{"compound": "clean TiN (100) facet", "system": "reaction [C6H6N]* + Mo(cht)(CO)3 → [C6H6N]Mo(cht)(CO)2* + CO (Mo(cht)(CO)3 = tricarbonyl(cycloheptatriene)molybdenum) at a full inhibitor layer of aniline (bound by aniline → C6H6N* + ½ H2; 4.5 per nm²), 1.78 nm² cell", "method": "optB88-vdW//r²SCAN+rVV10", "remark": "not checked against measurements; from a constrained structure, not a true saddle", "transition-state energy (relative to the separated reactants) [eV]": 4.64, "activation barrier (from the adsorbed state) [eV]": 5.28}
{"compound": "a-HfO₂ slab with 6.7 surface OH per nm²", "system": "reaction [C5HF6O2]* + HfCl4 → Cl* + [C5HF6O2]HfCl3* at a full inhibitor layer of hexafluoroacetylacetone (enol) (bound by Hhfac + OH* → C5HO2F6* + H2O; 2.5 per nm²), less one molecule per cell,, 1.19 nm² cell", "method": "optB88-vdW//r²SCAN+rVV10", "remark": "not checked against measurements; a lower path may exist; one patch of a glass that a learned potential made; the reference layer relaxed to a lower form; the top may be a constrained point on the way into the layer; the top of the way in, as none of the reaction's own was located", "transition-state energy (relative to the separated reactants) [eV]": -0.67}
{"compound": "bare W(110)", "system": "reaction [C8H18O3P]* + MoCl5 → Cl* + [C8H18O3P]MoCl4* at a full inhibitor layer of octylphosphonic acid (bound by OctPO3H2 → PC8H18O3* + ½ H2; 5.4 per nm²), less one molecule per cell,, 1.48 nm² cell", "method": "optB88-vdW//r²SCAN+rVV10", "remark": "not checked against measurements; from a constrained structure, not a true saddle; the reference layer relaxed to a lower form", "transition-state energy (relative to the separated reactants) [eV]": -1.60}
{"compound": "clean Ru(0001)", "system": "reaction HfCp2Me2 → C12H15Hf* + H* (by C-H scission; HfCp2Me2 = bis(cyclopentadienyl)dimethylhafnium) at a full inhibitor layer of acetylacetone (enol) (bound by Hacac → C5H7O2* + ½ H2; 2.5 per nm²), 1.57 nm² cell", "method": "rev-vdW-DF2//r²SCAN+rVV10", "remark": "not checked against measurements; the inhibitors move aside, over an unknown barrier", "transition-state energy (relative to the separated reactants) [eV]": 0.88, "activation barrier (from the adsorbed state) [eV]": 1.68, "shift of the transition-state energy by the inhibitor (inhibited less uninhibited surface, each at its best site) [eV]": 1.91, "reaction energy (from the separated reactants to the adsorbed products) [eV]": 0.32}
{"compound": "clean Cu(111)", "system": "reaction Ir(MeCp)(chd) → C12H14Ir* + H* (by C-H scission; Ir(MeCp)(chd) = (1,3-cyclohexadiene)(methylcyclopentadienyl)iridium) at a full inhibitor layer of aniline (bound by aniline → C6H6N* + ½ H2; 5.4 per nm²), less one molecule per cell,, 1.48 nm² cell", "method": "rev-vdW-DF2//r²SCAN+rVV10", "remark": "not checked against measurements", "transition-state energy (relative to the separated reactants) [eV]": 2.44, "activation barrier (from the adsorbed state) [eV]": 2.99, "shift of the transition-state energy by the inhibitor (inhibited less uninhibited surface, each at its best site) [eV]": 1.95, "reaction energy (from the separated reactants to the adsorbed products) [eV]": 2.00}
{"compound": "amorphous SiO2 with 4.1 OH per nm²", "system": "reaction O-H* + Al(iBu)3 → O-Al(iBu)2* + isobutane (Al(iBu)3 = triisobutylaluminium) at a full inhibitor layer of (dimethylamino)trimethylsilane (bound by SiMe3(NMe2) + H* → SiC3H9* + C2H7N; 2.8 per nm²), 1.45 nm² cell", "method": "HSE06-D3(BJ)//r²SCAN+rVV10", "remark": "not checked against measurements; one patch of a glass that a learned potential made; the slab has a lower form", "transition-state energy (relative to the separated reactants) [eV]": 1.10, "activation barrier (from the adsorbed state) [eV]": 1.91, "shift of the transition-state energy by the inhibitor (inhibited less uninhibited surface, each at its best site) [eV]": 2.21, "reaction energy (from the separated reactants to the adsorbed products) [eV]": -1.88, "reaction energy (from the separated reactants to the separated products) [eV]": -1.43}